Computed values

According to HSE06, Se incorporated on the Cl sublattice (site 2 of 2) in SrTl2SnCl6 (space group #146) (1 out of 18) has a theoretical largest spacing between adjacent energy levels near the Fermi level of 2.481 eV, a theoretical HOMO-LUMO energy gap ΔE_HL of 1.096 eV, a total spin moment per cell of 1 μB and a maximum local spin moment of 0.277 μB.